First-principles data

gaseous CuO⁻, anion of: copper monoxide | ωB97M-V//ωB97X-D3(BJ) | spin multiplicity of the ground state 1
the gas-phase dissociative ionization e⁻ + SnFCl3 → SnFCl2⁺ + Cl + 2 e⁻ | CCSD(T)//ωB97X-D3(BJ) (remark: not checked against measurements) | 0 K thermochemical threshold energy 12.62 eV
gas-phase reaction GaCl2(OPh) → GaCl2 + OPh | a collision-limit estimate on CCSD(T)//PBE0-D3(BJ) (remark: not checked against measurements) | log10 of the upper limit to the high-pressure-limit rate constant (s⁻¹) at 200 °C -13.7 | log10 of the upper limit to the high-pressure-limit rate constant (s⁻¹) at 300 °C -7.9 | log10 of the upper limit to the high-pressure-limit rate constant (s⁻¹) at 400 °C -3.9
TiO$_{2}$ in the rutile structure with Y on 2 of the Ti sites and 1 O site left vacant in 12 formula units, lowest-energy configuration found, zero stress, space group Pm, axes of the ideal rutile cell with a ≤ b | DFT (PBEsol) (remark: not checked against measurements; the rutile cell can't hold a distortion that may lower it; functionals disagree on whether it's polar; the soft mode is very sensitive to the pseudopotentials; the cell is polar, so this may be a frozen ferroelectric's response; its symmetry isn't settled; undoped rutile TiO2 comes out much too soft; includes local shifts around the defects) | polarization P from ionic displacements and formal charges 9.1 μC/cm²
non-crystalline Si$_{3}$N$_{4}$ with 4.3 surface NH$_{2}$ and 4.3 surface NH per square nanometer, MoCl5 adsorbed on a full inhibitor layer of benzoic acid (bound by PhCOOH + NH2* → C7H5O2* + NH3; 4.3 per nm²), less one molecule per cell,, surface cell area 1.16 nm² | transition-state theory on rev-vdW-DF2//r²SCAN+rVV10 (remark: not checked against measurements; one patch of a glass that a learned potential made; the slab has a lower form; with estimated vibrations) | molecular desorption activation energy from the local Arrhenius slope at 400 °C 0.47 eV | log10(k$_{des}$/s⁻¹) for molecular desorption at 250 °C 12.0 | log10(k$_{des}$/s⁻¹) for molecular desorption at 400 °C 13.0
a free-standing (-201) film of 4 cation layers cut from θ (C2/m) Al2O3, indexed on a 11.8 × 2.9 × 5.6 Å cell, bare | r²SCAN on r²SCAN+rVV10 geometries (remark: not checked against measurements) | energy of the crystal that it was cut from relative to the bulk α (corundum, R-3c) phase 54.6 meV per cation
N_O in amorphous In-Ga-Zn-O (In:Ga:Zn = 2:1:2), oxygen site, original nearest neighbors: Zn 1.98 Å, In 2.08 Å, In 2.09 Å | HSE06 (relaxed in HSE06) (remark: a learned potential made the glass; not checked against measurements, and a related check on crystals missed; one site in one model) | incorporation energy of ½N$_{2}$ into the O vacancy (initial charge 0, final charge -1, Fermi energy at the CBM, negative if exothermic) 0.85 eV | incorporation energy of ½N$_{2}$ into the O vacancy (initial charge +2, final charge -1, Fermi energy at the CBM, negative if exothermic) 0.94 eV
Cl atom elimination from SbF$_{2}$Cl upon gas-phase electron capture to leave the SbF$_{2}$⁻ anion | ωB97M-V//ωB97X-D3(BJ) (remark: not checked against measurements) | 0 K thermochemical threshold energy 2.19 eV
rock salt AlN with Li on 16.7% of the cation sites and V on 16.7% of the cation sites, stress-free, one quasi-random Al32Li8V8N48 cell | DFT (r2SCAN) (remark: not checked against measurements) | lattice constant a 4.071 Å
amorphous mixed oxide of indium, gallium and zinc in the atomic proportions 2:3:1, O atom (bonded to 1 In, 1 Ga and 1 Zn; 2.84 Å from the defect) at an O vacancy holding one H (charge -1; as H on metal; the missing O was bonded to 2 In, 1 Ga and 1 Zn; nearest metals In at 1.5 Å, In at 1.8 Å, In at 2.6 Å, In at 2.8 Å and Ga at 3.4 Å) | HSE06 on r²SCAN geometries (remark: such values missed their lab check; a learned potential made the glass; metals trap two of the electrons, and in HSE06 such forms are almost never as stable as charge +1) | ¹⁷O quadrupolar coupling constant C_Q 5.40 MHz
Ag at the symmetric Σ9 (221)[1$\bar{1}$0] tilt GB in Cu (fcc), occupying Cu lattice sites, 2.61 solutes per nm² | LAK + Landauer transport (remark: the same calculation in r2SCAN missed its lab check on pure metals' clean boundaries) | solute contribution to the specific grain boundary resistance 0.013 fΩ m² | specific resistance (resistance × area) 0.267 fΩ m² | mean electron reflection probability 23.3 % | area-normalised Landauer conductance, G/A 0.8731 ×10¹⁵ S/m²
the gas-phase dissociative ionization e⁻ + SiF3(NH3) → SiF2(NH3) + F⁺ + 2 e⁻ | PBE0-D3(BJ)//ωB97X-D3(BJ) (remark: not checked against measurements) | 0 K thermochemical threshold energy 21.70 eV
a-InGaZnO$_{4}$ (cooling rate 270 K/ps), O atom (bonded to 1 In, 1 Ga and 2 Zn at 1.87 to 2.39 Å), sample 2, generated by quenching, no defect introduced | r²SCAN with semicore states (remark: such values missed their lab check; a learned potential made the glass) | ¹⁷O quadrupolar coupling constant C_Q 1.77 MHz
monoclinic (P21/c) ZrO2 with Y on 6.25% of the cation sites and Nb on 6.25% of the cation sites, clamped to the polar phase's (001) plane at -2% biaxial strain, in its own lowest orientation, one quasi-random Zr28Y2Nb2O64 cell | r²SCAN+rVV10 | effective coordination number of yttrium 6.7 | average bond length l$_{av}$ of Y 2.231 Å | effective coordination number of zirconium 6.6 | average bond length l$_{av}$ of Zr 2.124 Å | effective coordination number of niobium 6.3 | average bond length l$_{av}$ of Nb 2.027 Å
an isolated pair of neutral N and Y atoms, lowest electronic state found, head-on collision, by centre-of-mass energy | scalar-relativistic r²SCAN (remark: not checked against measurements) | r$_{min}$ at 1000 eV 0.4135 Å | r$_{min}$ at 3000 eV 0.2659 Å
Ru$_{2}$Si in #62, Si-on-Ru antisite defect, 4c ruthenium site, first neighbor a silicon atom 2.44 Å away | r²SCAN + defect scattering theory (remark: not checked against measurements) | orientationally averaged specific residual resistivity (dilute limit) 58.1 μΩ cm per at.% | specific residual resistivity along the a axis (dilute limit) 81.5 μΩ cm per at.% | dρ_0,b/dc (c → 0) 31.7 μΩ cm per at.% | residual resistivity increase per at.% of defects along [001], dilute limit 61.3 μΩ cm per at.%
NH$_{4}$⁺-assisted cleavage by F⁻ of the Ge–Si bond in a Ge(SiH$_{3}$)(OH)$_{2}$-SiH$_{3}$ cluster representing SiGe in water, with 3 extra water molecules treated explicitly, 1 mol L⁻¹ preassembled etchant, via an associative pathway | ωB97M-V/SMD//B3LYP-D4 (remark: this method missed its lab check) | ΔE$_{el}$(separated reactants → reactant complex) -52.3 kJ mol⁻¹ | electronic energy of the first saddle point (Ge–F bond formation) measured from the separated reactants -25.3 kJ mol⁻¹ | electronic energy change from the separated reactants to the first intermediate (adduct) -39.5 kJ mol⁻¹ | electronic energy of the second transition state (Ge–Si bond breaking) with respect to the isolated reactants 58.3 kJ mol⁻¹ | electronic energy of the second intermediate (bond cleaved, new group on the central atom) relative to the separated reactants 59.4 kJ mol⁻¹ | ΔE‡ of TS3 for 2 H transfers, measured from the separated reactants 90.3 kJ mol⁻¹
the aqueous cleavage of the Si-H bond of SiHF2-H by HF2⁻, 3 further explicit waters, etchant at 1 mol/L, associative path | PBE0-D3(BJ)/SMD//B3LYP-D4 (remark: this method missed its lab check) | relative Gibbs energy of the pre-reactive complex (25 °C, separated reactants as zero) 32.2 kJ mol⁻¹ | relative Gibbs energy of intermediate 1 (adduct, 25 °C, separated reactants = 0) -5.0 kJ mol⁻¹ | relative Gibbs energy of the adduct INT2 (25 °C, separated reactants as zero) 26.6 kJ mol⁻¹ | Gibbs energy of the third transition state relative to the separated reactants (Si-H breaks and H transfer, 25 °C) 32.7 kJ/mol | ΔG of the product complex vs. separated reactants (25 °C) -104.1 kJ mol⁻¹
polar orthorhombic (Pca21) ZrO2 with Sn on 3.12% of the cation sites, stress-free, one quasi-random Zr31SnO64 cell, single domain, axis 1 the long one and 3 along the polarization as counted from fluorite | r²SCAN+rVV10 | clamped-ion contribution to the piezoelectric constant e33 0.65 C m⁻² | ionic contribution to the piezoelectric coefficient e33 -2.48 C m⁻² | clamped-ion elastic constant C33 423 GPa
t-HfO$_{2}$:Sr (P42/nmc) with 3.12% Sr on the cation sublattice and 1.56% charge-compensating V_O on the O sublattice, relaxed lattice parameters and positions (zero stress), one Hf$_{31}$SrO$_{63}$ SQS, no configurational averaging | HSE06 on r²SCAN+rVV10 geometries (remark: not checked against measurements; the tetragonal cell is distorted, and is tetragonal only on average) | ΔE$_{HOMO}$ relative to the polar Pca2_1 phase, aligned at the anions 0.10 eV | CBM relative to the polar Pca21 phase's CBM, anion-aligned 0.74 eV
polar orthorhombic (Pca21) Hf0.5Zr0.5O2 with La on 12.5% of the cation sites and compensating vacancies on 3.12% of the O sites, stress-free, one quasi-random Hf14Zr14La4O62 cell | r²SCAN+rVV10 (remark: not checked against measurements) | lattice constant a 5.287 Å | b 5.112 Å | unit-cell parameter c 5.160 Å
amorphous mixed oxide of indium, gallium and zinc in the atomic proportions 4:2:3, O atom (neighbours Zn at 1.99 Å (which has 4 O), In at 2.20 Å (5 O), In at 2.21 Å (6 O), In at 2.28 Å (6 O)), sample 4, generated by quenching, no defect introduced | r²SCAN ΔSCF (remark: not checked against measurements; a learned potential made the glass) | O 1s core-level shift (CLS) from the mean O binding energy in the pristine film -0.44 eV
vapor-phase elimination of atomic F from WF$_{3}$Cl to give WF$_{2}$Cl | PBE0-D3(BJ)//ωB97X-D3(BJ) (remark: not checked against measurements; a ground state's spin is unsure) | BDE at 0 K 4.91 eV
gas-phase dissociative ionization e⁻ + Cu(acac)(NH3) → Cu(NH3)⁺ + acac + 2 e⁻, acac: acetylacetonato | ωB97M-V//ωB97X-D3(BJ) (remark: not checked against measurements) | 0 K thermochemical threshold energy 9.73 eV
the gas-phase dissociative ionization e⁻ + ZrCl2I → ZrClI⁺ + Cl + 2 e⁻ | PBE0-D3(BJ)//ωB97X-D3(BJ) (remark: not checked against measurements) | 0 K thermochemical threshold energy 12.27 eV
Si$_{2}$H$_{6}$ on the (111) surface of iridium precovered with 13.6 fluorine atoms per nm², supercell area of 1.03 nm² | rev-vdW-DF2 (remark: an adsorbed state may be short-lived; it may split as it lands) | closest H(ads)–Ir(surf) contact 1.72 Å | max. Si-H bond length (adsorbate) 1.62 Å | internal Si-Si bond length of the adsorbate 2.35 Å
the gas-phase dissociation AlMeCl2⁺ → AlMeCl⁺ + Cl | ωB97M-V//ωB97X-D3(BJ) (remark: not checked against measurements) | dissociation energy (T = 0 K) 1.76 eV
H$_{2}$O* → OH* + H* on the Al-terminated θ-CuAl$_{2}$(001) surface | rev-vdW-DF2 (remark: not checked against measurements) | reaction energy at infinite separation of the adsorbed species -0.99 eV
Be$_{17}$Nb$_{2}$ in #166, relaxed using the r2SCAN functional | LAK + Boltzmann transport with a constant mean free path (remark: the same calculation in r2SCAN missed its lab check) | Hall carrier density at 295 K from the absolute value of the average Hall coefficient 2.08 ×10²² cm⁻³ | 295 K Hall mobility per nm of MFP 1.97 cm² V⁻¹ s⁻¹
free-standing (100) slab of antipolar orthorhombic (Pbca) ZrO$_{2}$ with 6 cation layers, orientation given for a 10.1 × 5.3 × 5.1 Å bulk cell, each surface with 1 NH in place of 1 O per 27 Å² | HSE06 on r²SCAN+rVV10 geometries (remark: this method missed its lab check; sensitive to the arrangement of H; the k-mesh can miss a band edge) | ionization energy from the bulk VBM averaged over both surfaces 7.68 eV
aqueous [Cr(NH3)2(OH)(H2O)3]²⁺, octahedral, quartet | ωB97M-V/SMD//B3LYP-D4 with no outer waters | E$_{HOMO}$ -10.141 eV | LUMO energy level (E$_{LUMO}$, potentially a diffuse state) 0.406 eV | Gibbs energy of solvation in a continuum solvent -926.6 kJ mol⁻¹ | total dipole moment (COM origin) 6.84 D
SnO2 (P42/mnm) with Ti on 2.08% of the Sn sites (5.7×10²⁰ cm⁻³), periodic array of neutral dopants, at the undoped r2SCAN lattice, no spin-orbit coupling | DFT (r2SCAN) (remark: not checked against measurements) | zone-folding-corrected conduction-band group velocity relative to the undoped band's, at the Fermi level that one electron per dopant would give 0.97 | spectral weight of the unfolded conduction band at the hypothetical E$_{F}$ for n = N$_{dopant}$ 96 % | Ti character of the CB (at E$_{F}$ for 1 e⁻ per dopant) 0.9 % | projected weight of the undoped conduction band on the atom to be replaced, at the level one electron per dopant would reach 1.1 %